First-principles data

With r²SCAN, we obtain for Ag3BiCd2O6 in C2/m, #12 a formation energy of -0.81 eV/atom. With PET-OMat-S (machine-learned potential), we obtain for BaAu2BiSb in P21/m a formation energy of -0.59 eV/atom. With rev-vdW-DF2, we obtain for PtS4Sn in P3m1, #156 a formation energy of -0.49 eV/atom. With r²SCAN+SOC, we obtain for GaGeY in P6_3/mmc, #194 a formation energy of -0.69 eV/atom. With GGA-PBEsol, we obtain for LaAu2CdGa2 in P-3m1 a formation energy of -0.57 eV/atom. With HSE, we obtain for Al6CoGa2 in P-62m, #189 a formation energy of -0.12 eV/atom. Calculations on Au5Cr in C2/m, #12 with DFT-LDA (remark: doubtful: it includes the strain energy of another functional's geometry) yield a formation energy of 0.15 eV/atom. Calculations on Ag2S2SiTe2Zn in C2, #5 with GGA-PBEsol yield a formation energy of -0.28 eV/atom. Calculations on Ag2Bi2CuFeO8 in P-4, #81 with r²SCAN yield a formation energy of -0.67 eV/atom. Calculations on Pd2Ni2GeSi in P4mm with GGA-PBEsol yield a formation energy of -0.62 eV/atom. Calculations on Cl6InY in C2/c, #15 with r²SCAN+D3(BJ) yield a formation energy of -2.04 eV/atom. Calculations on C12H14N2O2S4 in P2_1/c, #14 with r²SCAN+D3(BJ) yield a formation energy of -0.21 eV/atom.